the second transition state in the aqueous cleavage of the Si-N bond of Si(OH)3-NHSiH3 (a cluster model of silicon nitride) by F⁻, no further explicit waters, etchant at 1 mol/L, associative path; at this point: Si-N breaks and H transfer; B3LYP-D4/C-PCM; r(Si–N_leaving): 2.605 angstrom; imaginary frequency magnitude: 191 cm-1
(101) face of alpha-cristobalite SiO2 carrying 4.9 hydroxyls per square nanometre as single silanols, surface O atom (bonded to H and Si, and to Al of the adsorbate; donating an H bond to O; 0.1 Å below the adsorbate-free surface's top heavy atom) beside intact adsorbed AlMe2Cl, adsorbate coverage of 0.61 per nm²; r²SCAN+rVV10; O-H bond distance: 0.99 angstrom; O-Si bond distance: 1.68 angstrom; r(O_surf–Al_ads): 1.93 angstrom; r(H···O) as hydrogen-bond donor: 1.94 angstrom
B3 AlAs, In(Al), neutral charge state, defect density 1×10²⁰ cm⁻³; HSE06 (partly with r²SCAN force constants) + T-matrix and Boltzmann transport (remark: the same calculation in r2SCAN missed its lab check); mean phonon-defect scattering rate at 0.5 THz (mass perturbation only): 0.023 ns⁻¹; mean phonon-defect scattering rate at 1 THz (mass perturbation only): 0.49 ns⁻¹; mean phonon-defect scattering rate at 1.5 THz (mass perturbation only): 4.6 ns⁻¹; mean phonon-defect scattering rate at 2 THz (mass perturbation only): 46 ns⁻¹; mean phonon-defect scattering rate at 3 THz (mass perturbation only): 42 ns⁻¹; mean phonon-defect scattering rate at 4 THz (mass perturbation only): 29 ns⁻¹
MgO in Fm-3m, N on O's site, charge +1, spin 1, about D3d symmetry; PBEsol on HSE06 geometries (remark: such values missed their lab check; not corrected for spin contamination); DSS: 25962 MHz; magnitude of the transverse zero-field splitting from dipolar spin-spin coupling alone: 0.00 MHz
InGaZnO4 with an amorphous structure, O atom (bonded to 2 Ga and 1 Zn at 1.93 to 1.97 Å), pristine structure from quench run 4; r²SCAN (remark: such values missed their lab check; a learned potential made the glass); ¹⁷O C_Q: 5.38 MHz; quadrupolar asymmetry parameter ηQ: 0.50
rutile GeO2 in P42/mnm, B on O's site; r²SCAN with HSE06 band edges (remark: a charge may not be stable; the host's gap may be too narrow; the carriers probably lie mostly on the host's atoms); (3+/2+) triple donor level above the valence band: 2.73 eV; (3+/2+) triple donor level below the conduction band: 1.03 eV; (2+/1+) double donor level above the valence band: 2.87 eV; (2+/1+) double donor level below the conduction band: 0.88 eV
butane adsorbed on hydroxylated α-Al2O3(0001), with 15.3 bridging OH per nm², coverage 0.73 × 10¹⁴ cm⁻², molecular state; rev-vdW-DF2//r²SCAN+rVV10 (remark: not checked against measurements); adsorption energy (negative if bound): -0.36 eV
CuAl2 in I4/mcm, jump of one host Al atom into a neighboring Al vacancy, 2.85 Å jump with fractional vector 0.18, 0.18, -0.5; GGA-PBEsol (remark: not checked against measurements); migration energy Em: 0.53 eV
tetragonal O3SrTi, V(Ti), charge -3, spin 1/2, about C1 symmetry, nucleus: O with 2 Ti at 1.88 to 2.05 Å and 2 Sr at 2.58 to 2.60 Å, 2.79 Å from the atom with the most spin; PBEsol on HSE06 geometries (remark: this charge is never the stable one; some of the distortion may be the host's own); isotropic part of the ¹⁷O hyperfine tensor: -1.66 MHz; anisotropic ¹⁷O hyperfine coupling constant b (A∥ = a + 2b): -4.13 MHz; electric quadrupole interaction constant eQV_zz/h of O-17: -1.19 MHz; Voronoi spin population of the atom: 0.023 electrons
surface-bound SiH3SiH2SiH2 on silicon-terminated tetragonal WSi2(112); rev-vdW-DF2; net QTAIM charge on the adsorbate: 0.01 e; Δφ on adsorption at 1.24 nm² per adsorbate: -0.01 eV; upper end of the adsorbate's harmonic vibrational spectrum: 2139 cm-1
SiON wet-etch step in which HF and H3O⁺ jointly cleave the Si-O bond of the model cluster Si(NHSiH3)(OSiH3)(OH)-OSiH3 in water, 1 M pre-complexed etchant, +3 explicit H2O, associative route; ωB97M-V/C-PCM//B3LYP-D4 (remark: this method missed its lab check); Gibbs free energy of the reactant complex relative to the separated reactants at 25 °C: 16.1 kJ/mol; G(TS1) − G(separated reactants) for Si–F bond formation with H transfer at 25 °C: 25.0 kJ/mol; Gibbs free energy of the intermediate (adduct) relative to the separated reactants at 25 °C: -5.3 kJ/mol; free energy of the second transition state (Si–O bond breaking and hydrogen transfer) with respect to the isolated reactants at 25 °C: 23.8 kJ/mol; product-complex free energy at 25 °C, referenced to the free reactants: 14.5 kJ/mol
the aqueous equilibrium [Fe(H2O)6]³⁺ + C3H5O3⁻ ⇌ [Fe(C3H5O3)(H2O)4]²⁺ + 2 H2O, ligand, in any protonation state: L-lactate; ωB97M-V/C-PCM//B3LYP-D4 with no outer waters (remark: the same calculation in ωB97M-V/SMD missed its lab check); binding constant expressed as log10 K at 25 °C: 24.1
AlSb in No. 216, Shockley partial with its Burgers vector at 90° to the dislocation line, Burgers vector 1/6⟨112⟩, line along ⟨110⟩, glide plane (111), core structure: glide set, with the double-period reconstruction, dipole array with cores 21 Å apart; HSE06 on r²SCAN geometries (remark: this method missed its lab check); highest occupied level relative to the bulk VBM, over both cores (bulk band gap 1.79 eV): 0.31 eV; LUMO energy above the bulk valence-band edge, both cores considered, with a bulk bandgap of 1.79 eV: 1.15 eV
aqueous cleavage of the Ge-O bond of Ge(OH)3-OSiH3 (a cluster model of SiGe's oxide) by water (helped by NH3), extra explicit waters: 3, etchant: 1 M, mechanism: associative; ωB97M-V/C-PCM//B3LYP-D4 (remark: this method missed its lab check); maximum Gibbs energy rise from the reactants or any minimum to a later transition state at 25 °C: 42.5 kJ/mol; base-10 logarithm of the per-bond Eyring rate in s⁻¹ at 25 °C and an etchant concentration of 1 mol L⁻¹: 5.3
COOH on Cp-precovered Ru(0001) (1.9 Cp/nm²), 1.59 nm² surface supercell; optB88-vdW//rev-vdW-DF2 (remark: the same calculation in rev-vdW-DF2 missed its lab check on clean surfaces); formation energy taking H2O(g), CH4(g) and H2(g) as reference states: 0.84 eV
(110) surface of silicon with every outermost atom terminated by a single hydrogen atom, etch step (*Si)(*SiH)SiF2 + HF(g) + H2O(g) → (*Si)SiF3 + *SiH2 + H2O(g) (HF breaking the Si-Si chain bond, with H2O as the proton's relay; once the site has reacted with 1 HF), 1.25 nm² supercell; transition-state theory on r²SCAN+rVV10 (remark: this method missed its lab check on barriers; a lower path may exist); log10 of the rate constant in s⁻¹ for reaction from the adsorbed state at 25 °C: -7.5; log10 of the rate constant in s⁻¹ for reaction from the adsorbed state at 250 °C: 0.3; log10 of the rate constant in s⁻¹ for reaction from the adsorbed state at 600 °C: 4.5